Calculations on a near-interface Si dangling-bond defect backed by one Si and two O in SiO2 on Si(111) (1.4 Å into the amorphous SiO2 from interface 1, total charge 0, reaction: Si• + HF → Si-F + H) with RPBE (remark: one path at one site in one model; not checked against measurements) yield a reaction energy for infinitely separated reactants and products of -0.27 eV. With HISS, we obtain for a Si dangling bond (backed by two Si and one Ge, a model of the Pb1 centre) near the interface of SiO2 on Si0.5Ge0.5(001) strained to Si (1.0 Å into the Si0.5Ge0.5 from interface 1, total charge 0, reaction: Si• + HF → Si-F + H) (remark: one path at one site in one model; not checked against measurements) a reaction energy for infinitely separated reactants and products of 0.49 eV. Calculations on an As dangling bond (backed by one As, one Ga and one In) near the interface of Al2O3 on As-terminated In0.5Ga0.5As(001) (1.4 Å into the In0.5Ga0.5As from interface 2, the lower As-terminated (001) face of In0.5Ga0.5As against Al2O3, total charge 0, reaction: As• + HCl → As-Cl + H) with RPBE (remark: one path at one site in one model; not checked against measurements) yield a reaction energy for infinitely separated reactants and products of 2.49 eV. With r2SCAN, we obtain for a dangling bond on an N atom bonded to three Al, near the Al2O3–Al0.25Ga0.75N(0001) interface (1.1 Å into the Al0.25Ga0.75N from interface 2, the N face, (000-1), of Al0.25Ga0.75N against Al2O3, total charge 0, reaction: N• + H2 → N-H + H) (remark: one path at one site in one model; not checked against measurements) a reaction energy for infinitely separated reactants and products of -0.11 eV. With HISS, we obtain for an N DB with two Si back bonds near the Si3N4/Al0.25Ga0.75N interfaces on the polar faces (2.4 Å into the amorphous Si3N4 from interface 2, the N face, (000-1), of Al0.25Ga0.75N against Si3N4, total charge 0, reaction: N• + H2 → N-H + H) (remark: one path at one site in one model; not checked against measurements) a reaction energy for infinitely separated reactants and products of 0.23 eV. Calculations on a Si dangling bond with three Si back-bonds near the SiO2/Si0.75Ge0.25(001) interface, the Si0.75Ge0.25 strained to Si (0.8 Å into the Si0.75Ge0.25 from interface 2, total charge 0, reaction: Si• + HCl → Si-Cl + H) with r2SCAN (remark: one path at one site in one model; not checked against measurements) yield a reaction energy for infinitely separated reactants and products of 1.15 eV. With RPBE, we obtain for a Si dangling bond (backed by three Si) near the interface of HfO2 on Si(001) (0.6 Å into the Si from interface 1, the upper (001) face of Si against HfO2, total charge 0, reaction: Si• + H2 → Si-H + H) (remark: one path at one site in one model; the same calculation in HSE06 missed its lab check) a reaction energy for infinitely separated reactants and products of 1.51 eV. Calculations on near-interface Si dangling bond (back bonds: 2 Si, 1 O) in HfSiO4 on Si(001) (0.7 Å into the Si from interface 1, the upper (001) face of Si against HfSiO4, total charge 0, reaction: Si• + HCl → Si-Cl + H) with HSE06 (remark: one path at one site in one model; not checked against measurements) yield a reaction energy for infinitely separated reactants and products of 0.68 eV. Calculations on a Si dangling bond (backed by three Si, a centre of the Pb family) near the interface of Si2N2O/Si(001) interface (0.8 Å into the Si from interface 1, total charge 0, reaction: Si• + HF → Si-F + H) with HSE06 (remark: one path at one site in one model; an end point may not be fully relaxed; not checked against measurements) yield a reaction energy for infinitely separated reactants and products of 0.61 eV. Calculations on a Ge DB backed by three Ge atoms near the Ge(001)/HfO2 interface (0.7 Å into the Ge from interface 2, the lower (001) face of Ge against HfO2, total charge 0, reaction: Ge• + HCl → Ge-Cl + H) with RPBE (remark: one path at one site in one model; not checked against measurements) yield a reaction energy for infinitely separated reactants and products of 1.71 eV.